Calculated properties

formula & space group & system & theory & remark & defect formation energy [eV] \\
\hline
Ti2Ni9Zn & P4/mmm & neutral Ni-on-Ti antisite, 48-atom cell, from the pure elements & PET-OMat-S (machine-learned potential) & - & 2.46 \\
Y2Pt3PdGa2 & P3m1 & neutral Pt vacancy (next to 3 Ga, 4 Pt and 4 Y), 32-atom cell, from the pure elements & OFR2 & doubtful: it includes the strain energy of another functional's geometry & 1.74 \\
ordered Zr$_{0.75}$Ti$_{0.25}$Te$_{2}$ & C2/m & neutral vacant Te site (VTe) (site 1 of 4), 24-atom cell, from the pure elements & r2SCAN+SOC & doubtful: it includes the strain energy of another functional's geometry & 2.61 \\
MgZnO2 & P-421m & neutral O vacancy (next to 3 Mg and 1 Zn), 32-atom cell, from the pure elements & r2SCAN & - & 5.79 \\
Cd3B2O6 & P-1 & neutral Cd interstitial, 44-atom cell, from the pure elements & r2SCAN+D3(BJ) & doubtful: it includes the strain energy of another functional's geometry & 2.44 \\
SrCaSn & P31m & neutral vacant Sn site (VSn) (next to 6 Ca and 3 Sr), 27-atom cell, from the pure elements & AM05 & doubtful: it includes the strain energy of another functional's geometry & 3.57 \\
Zr$_{4}$C$_{2}$SiSn & P-6m2 & neutral Si antisite on the C site (SiC), 32-atom cell, from the pure elements & PBEsol & - & 2.55 \\
Mg$_{4}$Ag$_{3}$Sn & R-3m & neutral Mg antisite on the Sn site (MgSn), 32-atom cell, from the pure elements & LDA & doubtful: it includes the strain energy of another functional's geometry & 0.20 \\
Cu$_{2}$In$_{3}$ & P-3m1 & neutral vacant Cu site (VCu), 30-atom cell, In-rich & r2SCAN+SOC & doubtful: it includes the strain energy of another functional's geometry & -0.25 \\
La2Y4Sn3O2 & I4/mmm & neutral Y-on-Sn antisite (8-fold site), 33-atom cell, from the pure elements & PBEsol & - & 5.40 \\
CaCu3S3 & R-3 & neutral S vacancy, 28-atom cell, from the pure elements & vdW-DF-C09 & doubtful: it includes the strain energy of another functional's geometry & 2.59 \\
Ag$_{2}$Cu$_{2}$Al$_{3}$ & R3m & neutral vacant Cu site (VCu) (next to 6 Al and 6 Cu), 28-atom cell, from the pure elements & PET-OMat-S (machine-learned potential) & - & 0.90 \\
CaRh3GaGe & P-6m2 & neutral Ga-on-Ge antisite, 36-atom cell, from the pure elements & PBEsol & - & 0.30 \\
In$_{6}$NPSb$_{4}$ & Pmm2 & neutral vacant In site (VIn) (next to 2 N), 24-atom cell, from the pure elements & r2SCAN+SOC & doubtful: it includes the strain energy of another functional's geometry & 2.34 \\
CaY2Pd & P4/mmm & neutral Pd vacancy, 32-atom cell, from the pure elements & PET-MAD-S 1.6 (machine-learned potential) & - & 2.32 \\
WCo$_{2}$Pt & I-4m2 & neutral vacant Co site (VCo) (site 2 of 2), 36-atom cell, from the pure elements & MACE-MPA-0 (machine-learned potential) & - & 1.96 \\
TaW4MoN6 & P3m1 & neutral W vacancy (site 4 of 4), 48-atom cell, from the pure elements & PBEsol & - & 1.37 \\
Pb3CdSn2Te6 & Pm & neutral Te vacancy (next to 2 Cd, 2 Pb and 2 Sn), 24-atom cell, from the pure elements & PBEsol & - & 1.93 \\
Hf2Ni2Si3 & P21/m & neutral Si vacancy (6-fold site), 28-atom cell, from the pure elements & PBEsol & - & 3.46 \\
Rb$_{4}$IrO$_{4}$ & C2/m & neutral vacant Rb site (VRb) (4-fold site), 36-atom cell, from the pure elements & PBEsol & doubtful & 1.29 \\
Mg2AuIn & P4/mmm & neutral B interstitial, 32-atom cell, from the pure elements & PET-OMat-S (machine-learned potential) & - & 2.17 \\
Mg2RuH6 & Fm-3m & neutral H vacancy, 72-atom cell, from the pure elements & vdW-DF-cx & doubtful: it includes the strain energy of another functional's geometry & 1.51 \\
V$_{3}$W$_{5}$ & P4/mmm & neutral vacant vanadium site ($\mathrm{Va_{V}}$) (site 1 of 2), 32-atom cell, V-rich & r2SCAN+D3(BJ) & doubtful: it includes the strain energy of another functional's geometry & 4.71 \\
Y6GaSn2 & P-62m & neutral Ga-on-Sn antisite, 27-atom cell, from the pure elements & SevenNet-0 (machine-learned potential) & - & 0.75 \\
TaSn$_{3}$Se$_{8}$ & P-3m1 & neutral vacant Sn site (VSn) (site 2 of 2), 36-atom cell, from the pure elements & PET-OMAD-S (machine-learned potential) & doubtful: it includes the strain energy of another functional's geometry & 4.86 \\
Cd$_{5}$ZnS$_{2}$Te$_{4}$ & Pm & neutral native Zn interstitial ($\mathrm{Zn_{i}}$), 24-atom cell, from the pure elements & LAK & doubtful: it includes the strain energy of another functional's geometry & 2.53 \\
InGaBP3 & Imm2 & neutral In-on-Ga antisite, 30-atom cell, from the pure elements & PBEsol & - & 0.90 \\
GdPd$_{2}$O$_{4}$ & I4$_{1}$/a & neutral Gd antisite on the Pd site (GdPd), 28-atom cell, from the pure elements & PBEsol & - & -5.85 \\
In3Al2P5 & Cm & neutral Al-on-In antisite (site 2 of 3), 30-atom cell, from the pure elements & LDA & doubtful: it includes the strain energy of another functional's geometry & -0.63 \\
Pt$_{5}$Ag$_{6}$ & Cm & neutral vacant Ag site (VAg) (site 6 of 6), 33-atom cell, Ag-rich & PBEsol & - & 1.02 \\
ZnCN2 & R-3m & neutral C-on-N antisite, 32-atom cell, from the pure elements & r2SCAN & doubtful & 3.08 \\
Nb$_{3}$TiC$_{2}$Sn$_{2}$ & P3m1 & neutral vacant C site (VC) (next to 6 Nb), 32-atom cell, from the pure elements & HSE06 & doubtful: it includes the strain energy of another functional's geometry & 2.32 \\